Crystal  Case  Functional  Remark  Nearest nonbonded approach of adsorbate C to surface Ru [Å]
hexafluorobutadiene adsorbed on Ru(0001), with a full layer of H in fcc hollows  coverage 0.99 per nm², intact  r2SCAN+rVV10  at best metastable, as a reacted form is lower in r2SCAN+rVV10  3.62